First-principles data

crystal	symmetry	case	method	remark	result
tetragonal Rh2La3C2N3	No. 139	point defect Si_C, 1 in every 10 substituted	r2SCAN meta-GGA	-	lattice constant a 3.805 Å; c-axis length 20.45 Å; avg. dopant–NN distance 1.727 Å; change in cell volume per atom 1.625 %
CuSnBiSe3	P21/m	neutral Bi vacancy, 24-atom cell, from the pure elements	r2SCAN meta-GGA	-	energy of formation 0.9 eV
tetragonal Al2NbTa2	No. 127	(100) surface, 13.9 Å slab	PET-MAD-S 1.6 (machine-learned potential)	-	surface energy σ 2.8 J/m2
ZnAlSbTe	R3m	-	HSE06 hybrid DFT	-	lattice constant a 4.353 Å; c-axis length 21.33 Å; calculated density 4.864 g/cm^3; nearest-neighbor distance averaged over all atoms 2.645 Å; shortest nearest-neighbor distance 2.630 Å
tetragonal Fe4HfGe6	No. 121	(100) surface, 9.1 Å slab	r²SCAN+rVV10	-	highest spin moment of any atom 2.707 μ_B
ReMoS4	-	neutral point defect V_Mo (site 1 of 2) in a sheet, 36 atoms per supercell	DFT (PBEsol)	doubtful: a missing or small moment may come from starting with too little spin, or none	vacuum work function 4.8 eV
tetragonal VTaO5	No. 85	-	TPSS	-	formation energy per atom -2.5 eV per atom
hexagonal Lu5Si3	No. 193	neutral point defect V_Si, 32 atoms per supercell	r2SCAN meta-GGA	-	mean outward relaxation of the nearest neighbours around the defect 0.022 Å; maximum host-atom displacement 0.134 Å